Calculated properties

## trigonal Al$_6$P$_2$AsSb$_3$ (P3m1, no. 156)
vdW-DF3-opt2 results
volume: 25.3 A^3/atom